First-principles data

With PET-OMat-S (machine-learned potential), we obtain for a (110)-oriented Pd₂AuBi surface [Fm3̄m, no. 225] (d_slab = 4.6 Å) a γ_surf of 0.66 J/m2. With PBEsol+SOC, we obtain for a (110)-oriented FeRh₂Al₃ surface [P4/mmm, no. 123] (d_slab = 4.1 Å) a γ_surf of 2.17 J/m2. Calculations on a (112̄0)-oriented Y₂PdSe surface [R3̄m, no. 166] (d_slab = 7.9 Å) with SevenNet-l3i5 (machine-learned potential) yield a γ_surf of 0.73 J/m2. With PBEsol, we obtain for a (101̄0)-oriented MgLaZn surface [P6̄2m, no. 189] (d_slab = 6.4 Å) a γ_surf of 1.09 J/m2. With PET-OMAD-S (machine-learned potential), we obtain for a (110)-oriented CaY₂Se₄ surface [Imma, no. 74] (d_slab = 11.6 Å) a γ_surf of 0.43 J/m2. Calculations on the (010) surface of Cd2HgO3 [Imm2] (16.2 Å film) with LDA (remark: doubtful: it includes the strain energy of another functional's geometry) yield a γ_surf of 0.88 J/m2. With PBEsol+SOC, we obtain for a (001)-oriented LiUN₂ surface [I4₁/amd, no. 141] (d_slab = 11.0 Å) (remark: doubtful) a γ_surf of 0.89 J/m2. Calculations on a (110)-oriented Ta₂MnFe surface [P4/mmm, no. 123] (d_slab = 4.3 Å) with PBEsol+SOC (remark: doubtful: it includes the strain energy of another functional's geometry) yield a γ_surf of 2.77 J/m2.